Zr2S3 (C2/m) by r2SCAN meta-GGA → absorption of a small sphere in water (400 to 700 nm) 25 μm²/μm³, absorption of a small sphere in water (700 to 1350 nm) 11 μm²/μm³
Ta4CN3 (Pm-3m) by r2SCAN meta-GGA → absorption of a small sphere in water (400 to 700 nm) 16 μm²/μm³, absorption of a small sphere in water (700 to 1350 nm) 0.75 μm²/μm³
AuNbS2 (P-6m2) by r2SCAN meta-GGA → absorption of a small sphere in water (400 to 700 nm) 8.8 μm²/μm³, absorption of a small sphere in water (700 to 1350 nm) 1.7 μm²/μm³
Sr2Au4Ga3Si (P-4m2) by r2SCAN meta-GGA → absorption of a small sphere in water (400 to 700 nm) 24 μm²/μm³, absorption of a small sphere in water (700 to 1350 nm) 4.3 μm²/μm³
La4Pd3Si (Pmm2) by r2SCAN meta-GGA → absorption of a small sphere in water (400 to 700 nm) 20 μm²/μm³, absorption of a small sphere in water (700 to 1350 nm) 5.7 μm²/μm³
PdSn (P63/mmc) by r2SCAN meta-GGA → absorption of a small sphere in water (400 to 700 nm) 18 μm²/μm³, absorption of a small sphere in water (700 to 1350 nm) 6.2 μm²/μm³
Pt6ZnIn (P4/mmm) by r2SCAN meta-GGA → absorption of a small sphere in water (400 to 700 nm) 13 μm²/μm³, absorption of a small sphere in water (700 to 1350 nm) 4.7 μm²/μm³
RhIr2Ga4 (I4/mmm) by r2SCAN meta-GGA → absorption of a small sphere in water (400 to 700 nm) 18 μm²/μm³, absorption of a small sphere in water (700 to 1350 nm) 7.1 μm²/μm³
TiMoAs (P-62m) by r2SCAN meta-GGA → absorption of a small sphere in water (400 to 700 nm) 9.0 μm²/μm³, absorption of a small sphere in water (700 to 1350 nm) 2.7 μm²/μm³
NbPd12In3 (P4/mmm) by r2SCAN meta-GGA → absorption of a small sphere in water (400 to 700 nm) 13 μm²/μm³, absorption of a small sphere in water (700 to 1350 nm) 3.0 μm²/μm³
NaCuScTe3 (P21/m) by r²SCAN+rVV10 → absorption of a small sphere in water (400 to 700 nm) 14 μm²/μm³, absorption of a small sphere in water (700 to 1350 nm) 12 μm²/μm³
La2CuN2F2 (I4/mmm) by r2SCAN meta-GGA → absorption of a small sphere in water (400 to 700 nm) 12 μm²/μm³, absorption of a small sphere in water (700 to 1350 nm) 20 μm²/μm³
Sr2CuAu4Al3 (P-4m2) by r2SCAN meta-GGA → absorption of a small sphere in water (400 to 700 nm) 26 μm²/μm³, absorption of a small sphere in water (700 to 1350 nm) 3.9 μm²/μm³
Hf4NbIn3 (P4/mmm) by r2SCAN meta-GGA → absorption of a small sphere in water (400 to 700 nm) 12 μm²/μm³, absorption of a small sphere in water (700 to 1350 nm) 4.4 μm²/μm³
MoRu3 (P-6m2) by r2SCAN meta-GGA → absorption of a small sphere in water (400 to 700 nm) 6.5 μm²/μm³, absorption of a small sphere in water (700 to 1350 nm) 2.6 μm²/μm³
Y2Ru2Si (C2/c) by r2SCAN meta-GGA → absorption of a small sphere in water (400 to 700 nm) 12 μm²/μm³, absorption of a small sphere in water (700 to 1350 nm) 4.5 μm²/μm³
Ba4Sn5Ge2 (P2/m) by r2SCAN meta-GGA → absorption of a small sphere in water (400 to 700 nm) 15 μm²/μm³, absorption of a small sphere in water (700 to 1350 nm) 7.9 μm²/μm³
Hf2CuBi (P21/m) by r2SCAN meta-GGA → absorption of a small sphere in water (400 to 700 nm) 12 μm²/μm³, absorption of a small sphere in water (700 to 1350 nm) 6.5 μm²/μm³
Zn3Ga4Al (R-3m) by r2SCAN meta-GGA → absorption of a small sphere in water (400 to 700 nm) 3.6 μm²/μm³, absorption of a small sphere in water (700 to 1350 nm) 1.2 μm²/μm³
ZrNbAl2 (Pnma) by r2SCAN meta-GGA → absorption of a small sphere in water (400 to 700 nm) 13 μm²/μm³, absorption of a small sphere in water (700 to 1350 nm) 4.9 μm²/μm³
MgPtBi (F-43m) by r2SCAN meta-GGA → absorption of a small sphere in water (400 to 700 nm) 15 μm²/μm³, absorption of a small sphere in water (700 to 1350 nm) 12 μm²/μm³
Pd3Pt2Sb (Cmmm) by r2SCAN meta-GGA → absorption of a small sphere in water (400 to 700 nm) 15 μm²/μm³, absorption of a small sphere in water (700 to 1350 nm) 3.8 μm²/μm³
Sr2LaYS4 (P2/m) by r²SCAN+rVV10 → absorption of a small sphere in water (400 to 700 nm) 13 μm²/μm³, absorption of a small sphere in water (700 to 1350 nm) 37 μm²/μm³
Mg3Ag2In3 (R32) by r2SCAN meta-GGA → absorption of a small sphere in water (400 to 700 nm) 7.3 μm²/μm³, absorption of a small sphere in water (700 to 1350 nm) 2.8 μm²/μm³